{"compound": "Cr3Se4", "space_group": "P-3m1, #164", "method": "r2SCAN+rVV10", "plasma frequency [eV]": 1.49, "square root of the mean-square Fermi velocity [×10⁵ m/s]": 2.27, "figure of merit ρ0λ [×10⁻¹⁶ Ω m²]": 55.6, "ħω_p,min [eV]": 1.02, "largest principal plasma frequency [eV]": 1.68, "product of resistivity and electron mean free path along the most favourable axis [×10⁻¹⁶ Ω m²]": 45.1}
{"compound": "La6Pt13Al4", "space_group": "Im-3m, #229", "method": "r2SCAN", "plasma frequency [eV]": 2.06, "square root of the mean-square Fermi velocity [×10⁵ m/s]": 2.95, "figure of merit ρ0λ [×10⁻¹⁶ Ω m²]": 37.3}
{"compound": "SrAu12", "space_group": "I4/mmm, #139", "method": "r2SCAN", "plasma frequency [eV]": 5.19, "square root of the mean-square Fermi velocity [×10⁵ m/s]": 9.20, "figure of merit ρ0λ [×10⁻¹⁶ Ω m²]": 17.8, "ħω_p,min [eV]": 4.68, "largest principal plasma frequency [eV]": 5.42, "product of resistivity and electron mean free path along the most favourable axis [×10⁻¹⁶ Ω m²]": 16.9}
{"compound": "HoMgSn", "space_group": "I4/mmm, #139", "method": "r2SCAN", "plasma frequency [eV]": 3.06, "square root of the mean-square Fermi velocity [×10⁵ m/s]": 5.27, "figure of merit ρ0λ [×10⁻¹⁶ Ω m²]": 28.9, "ħω_p,min [eV]": 2.12, "largest principal plasma frequency [eV]": 3.44, "product of resistivity and electron mean free path along the most favourable axis [×10⁻¹⁶ Ω m²]": 23.3}